Simulation summary

According to DFT-r2SCAN, a-SiO2/a-HfO2 (oxide layer: 50% Gd + 50% Sr) (remark: a learned potential made the glass) has a ΔVth of -0.795 V, a thickness added by the inserted layer of 2.54 angstrom and a relative energy per cation (crystalline oxide = 0) of -0.714 eV.

At the DFT-r2SCAN level, a-SiO2/a-HfO2 (oxide layer: 75% Ba + 25% Ag) (remark: a learned potential made the glass) shows a ΔVth of -1.36 V, a thickness added by the inserted layer of 2.83 angstrom and a relative energy per cation (crystalline oxide = 0) of -1.15 eV.

According to DFT-r2SCAN, a-SiO2/a-HfO2 (oxide layer: 75% La + 25% Al) (remark: a learned potential made the glass) has a ΔVth of -0.486 V, a thickness added by the inserted layer of 2.66 angstrom and a relative energy per cation (crystalline oxide = 0) of -0.360 eV.

According to DFT-r2SCAN, amorphous SiO2/HfO2 with an oxide layer of 75% Yb and 25% Dy (remark: a learned potential made the glass) has a ΔVth of -0.410 V, a thickness added by the inserted layer of 2.48 angstrom and a relative energy per cation (crystalline oxide = 0) of 0.125 eV.

According to DFT-r2SCAN, a-SiO2/a-HfO2 (oxide layer: 50% Gd + 50% Y) (remark: a learned potential made the glass) has a ΔVth of -0.500 V, a thickness added by the inserted layer of 2.61 angstrom and a relative energy per cation (crystalline oxide = 0) of -0.080 eV.

At the DFT-r2SCAN level, amorphous SiO2/HfO2 with an oxide layer of 50% Ag and 50% La (remark: a learned potential made the glass) shows a ΔVth of -0.807 V, a thickness added by the inserted layer of 2.40 angstrom and a relative energy per cation (crystalline oxide = 0) of -0.242 eV.

At the DFT-r2SCAN level, a-SiO2/a-HfO2 (oxide layer: 75% Te + 25% La) (remark: a learned potential made the glass) shows a ΔVth of -0.716 V, a thickness added by the inserted layer of 3.47 angstrom and a relative energy per cation (crystalline oxide = 0) of -0.390 eV.

At the DFT-r2SCAN level, a-SiO2/a-HfO2 (oxide layer: 75% P + 25% B) (remark: a learned potential made the glass) shows a ΔVth of -0.615 V, a thickness added by the inserted layer of 3.48 angstrom and a relative energy per cation (crystalline oxide = 0) of -0.553 eV.

According to DFT-r2SCAN, a-SiO2/a-HfO2 (oxide layer: 50% Mg + 50% Zr) (remark: a learned potential made the glass) has a ΔVth of -0.186 V, a thickness added by the inserted layer of 2.04 angstrom and a relative energy per cation (crystalline oxide = 0) of 0.220 eV.

At the DFT-r2SCAN level, a-SiO2/a-HfO2 (oxide layer: 75% Y + 25% V) (remark: a learned potential made the glass) shows a ΔVth of -0.193 V, a thickness added by the inserted layer of 2.81 angstrom and a relative energy per cation (crystalline oxide = 0) of -0.155 eV.

According to DFT-r2SCAN, a-SiO2/a-HfO2 (oxide layer: 75% Nb + 25% Ba) (remark: a learned potential made the glass) has a ΔVth of -0.672 V, a thickness added by the inserted layer of 3.30 angstrom and a relative energy per cation (crystalline oxide = 0) of -0.639 eV.

According to DFT-r2SCAN, a-SiO2/a-HfO2 (oxide layer: 50% Y + 50% Zr) (remark: a learned potential made the glass) has a ΔVth of -0.286 V, a thickness added by the inserted layer of 2.60 angstrom and a relative energy per cation (crystalline oxide = 0) of 0.151 eV.

At the DFT-r2SCAN level, a-SiO2/a-HfO2 (oxide layer: 75% Dy + 25% Sc) (remark: a learned potential made the glass) shows a ΔVth of -0.432 V, a thickness added by the inserted layer of 2.45 angstrom and a relative energy per cation (crystalline oxide = 0) of 0.030 eV.

According to DFT-r2SCAN, a-SiO2/a-HfO2 (oxide layer: 75% Ga + 25% Nb) (remark: a learned potential made the glass) has a ΔVth of 0.107 V, a thickness added by the inserted layer of 2.37 angstrom and a relative energy per cation (crystalline oxide = 0) of 0.179 eV.

According to DFT-r2SCAN, a-SiO2/a-HfO2 (oxide layer: 50% B + 50% Ta) (remark: a learned potential made the glass) has a ΔVth of -0.271 V, a thickness added by the inserted layer of 2.79 angstrom and a relative energy per cation (crystalline oxide = 0) of 0.187 eV.

According to DFT-r2SCAN, amorphous SiO2/HfO2 with an oxide layer of 75% Gd and 25% In (remark: a learned potential made the glass) has a ΔVth of -0.324 V, a thickness added by the inserted layer of 2.60 angstrom and a relative energy per cation (crystalline oxide = 0) of -0.034 eV.

According to DFT-r2SCAN, a-SiO2/a-HfO2 (oxide layer: 75% Li + 25% Bi) (remark: a learned potential made the glass) has a ΔVth of -1.02 V, a thickness added by the inserted layer of 1.46 angstrom and a relative energy per cation (crystalline oxide = 0) of -0.631 eV.